Computed values

| Formula | Symmetry | System | Theory | Electronic DOS in a window of about ±0.4 eV centered on the Fermi energy [states/eV per atom] |
|---|---|---|---|---|
| BaIr4Si4 | I4/m, #87 | - | hybrid DFT (HSE06) | 0.223 |
| HfRhNi4 | F-43m | Au substituting for Rh, 1 in 4 | DFT (r2SCAN) | 1.067 |
| TaRu5Al4 | P-1 | neutral Al-on-Ru antisite (next to 6 Al, 6 Ru and 2 Ta), 30-atom cell | HSEsol | 0.256 |
| B4Nb3 | C2/m, #12 | - | optB88-vdW | 0.304 |